Computed values

Within r2SCAN+rVV10, HCl adsorbed at 0.5 nm⁻² on hydroxylated bixbyite Y2O3(111) bearing 3.1 bridge-bonded OH per nm² (1.94 nm² cell) (remark: from a provisional projection) is found to have an arithmetic mean of the Cl-Y ICOHP over added Cl atoms bonded to 3 Y of -1.80 eV and a ⟨ICOBI⟩(Cl–Y), added Cl, CN_Y = 3 of 0.27.